Within HSE06-D3(BJ)//r2SCAN+rVV10, the etch step (*CH2)SiF(CH3)2 + H2O(g) → *CH3 + SiF(CH3)2(OH)(g) (H2O breaking the last Si-C back bond) on SiO₂(101) surface in the α-cristobalite phase with a silanol number of 4.9 OH/nm² (single silanols) (cell area 1.63 nm²) (remark: not checked against measurements) is found to have an E_ads of the reactant (negative if bound) of -0.64 eV, a ΣE(isolated products) − ΣE(isolated reactants) of -0.47 eV, a ΔE_rxn (separated reactants → separated products, best site found) of -0.53 eV, a reaction energy ΔEr (free reactants to adsorbed products, desorption excluded) of -1.15 eV and a desorption energy E_des of the volatile product of 0.68 eV.
The reaction GeH4(g) → GeH3* + H* (dissociative adsorption; GeH3 goes to the Ga atom and H to the As atom) at two bonded surface atoms (bare Ga and bare As) on clean GaAs(110) (1.35 nm² cell) was studied in rev-vdW-DF2//r2SCAN+rVV10 (remark: not checked against measurements), where its reactant adsorption energy (negative if bound) equals -0.29 eV, its reaction energy ΔE, separated reactants → product equals 0.03 eV and its E(product, best site found) − E(separated reactants) equals -0.58 eV.